DFT results

a single Al adatom on Cu(110) under 1.5% of biaxial compression by transition-state theory on RPBE with r2SCAN+rVV10's prefactor (remark: not checked against measurements; the prefactor is assumed, and may be tenfold off) → exchange rate per path with a surface atom at 25 °C 8.6e+09 s⁻¹, exchange rate per path with a surface atom at 100 °C 2.9e+10 s⁻¹, exchange rate per path with a surface atom at 250 °C 1.2e+11 s⁻¹